DFT results

Formula	Symmetry	Case	Functional	γ_surf [J/m^2]
LaYNi₂Ge₄ (110)	Amm2	5.9 Å thin film	SevenNet-0 (machine-learned potential)	0.93
CoPtNi₂ (100)	I4̄m2	5.4 Å thin film	r²SCAN	2.32
CaCd2	P63/mmc	(10-10) surface, 5.1 Å film	r²SCAN+SOC	0.73
scandium monoselenide (ScSe)	P6̄m2	(112̄0) facet, 9.0 Å thin film	PBEsol	0.99